DFT results

Crystal; Space group; Case; Method; Remark; Result
Sr₂Th₃CSb₃(112̄2) slab; P6₃/mcm, hexagonal; -; r2SCAN meta-GGA; -; surface energy 0.73 J/m²
Ti₂TaSn₂C₂(0001) slab; P3̄m1, trigonal; -; r2SCAN meta-GGA; -; surface energy 0.53 J/m²
BiSnNb₂S₄; P2₁/c, monoclinic; -; r2SCAN+rVV10; -; "density 6.21 g/cm³; energy above competing phases 79 meV/atom; cohesive energy 4.90 eV/atom; states at Fermi level 0.47 per eV per atom"
Zr₁₄N₁₅; P3̄m1, trigonal; -; r2SCAN meta-GGA; -; "density 7.00 g/cm³; energy above competing phases 51 meV/atom; cohesive energy 7.09 eV/atom; states at Fermi level 0.27 per eV per atom"
ZrGa₂; I4₁/amd, tetragonal; -; r2SCAN meta-GGA; -; bulk modulus 108 GPa
BaPbS₂; P2₁/c, monoclinic; -; r2SCAN+rVV10; -; "density 5.57 g/cm³; energy above competing phases 0 meV/atom; cohesive energy 4.43 eV/atom"
LaAcCoAlO₆; P4₂/mmc, tetragonal; -; TASK; -; theoretical excess of the least direct gap over the band gap in TASK 0.00 eV
KB₅C; P4mm, tetragonal; -; HSE06 hybrid DFT; -; theoretical band gap 1.60 eV
CsTaMoSe2S2; Pmm2; -; HSE06 hybrid DFT; -; "theoretical least direct gap 1.82 eV; theoretical band gap with spin-orbit coupling 1.67 eV"
V₆WRu; P4/mmm, tetragonal; -; r2SCAN meta-GGA; the magnetic order is undecided; net moment 0.00 μB per atom
AsS₂(212̄) slab; P2₁, monoclinic; -; r2SCAN+rVV10; -; surface energy 0.22 J/m²
Cd₂O(O₂); P2₁/c, monoclinic; -; r2SCAN meta-GGA; -; energy of formation -0.73 eV per atom
titanium(IV) telluride (TiTe₂); P3̄1c, trigonal; -; r2SCAN+rVV10; -; net moment 0.00 μB per atom
NaLi5MgTe4; C2/c; -; HSE06 hybrid DFT; -; theoretical band gap 3.36 eV
CoGa₅O₉(100) slab; C2/m, monoclinic; -; the study of adsorption in HSE06 (starting from r2SCAN's structures); -; "adsorption energy of H2O by HSE06 -0.95 eV; adsorption energy of NH3 by HSE06 -1.42 eV; adsorption energy of H2O less that of NH3 by HSE06 0.48 eV"
distrontium stannate (Sr₂SnO₄); Cmce, orthorhombic; (001) slab; r2SCAN meta-GGA; -; surface energy 1.05 J/m²
Sn₃GeO₈; P4̄2₁m, tetragonal; -; r2SCAN meta-GGA; -; volume 11.4 Å³ per atom
Sc₄Ag₂GaAl(201) slab; P4/mmm, tetragonal; -; r2SCAN meta-GGA; -; surface energy 1.43 J/m²
Y₂PaRu(031) slab; Pnma, orthorhombic; -; r2SCAN meta-GGA; on (031), C next to Y, H to Ru and Y; "barrier to splitting gaseous CH4 in r2SCAN 0.55 eV; barrier to splitting adsorbed CH4 in r2SCAN 0.73 eV; transition-state energy for splitting CH4 in r2SCAN 0.55 eV; energy of CH4's fragments side by side in r2SCAN -0.72 eV"
W₈TcSi; P4/nmm, tetragonal; -; r2SCAN meta-GGA; -; "shear modulus 162 GPa; Young's modulus 413 GPa"
Fe2Co3Al; P-3m1; pair: Al Fe; a learned potential; -; "cost of the cheapest exchange of two atoms by a learned potential, in cells that it relaxed and DFT didn't 0.15 eV; height of the lowest other order in the smallest cells, or in any if it lies clearly below the crystal, by a learned potential, in cells that it relaxed and DFT didn't -7 meV per atom"
Sc2Co3Al; P63/mmc; (0001) surface; r2SCAN meta-GGA; -; work function 3.34 eV
La₁₇ScZn₁₈Si₁₈; P6̄2m, hexagonal; -; r2SCAN meta-GGA; -; bulk modulus 80 GPa
Bi₂Se; P3̄m1, trigonal; -; r2SCAN+D4; -; "shear modulus 18 GPa; Young's modulus 46 GPa"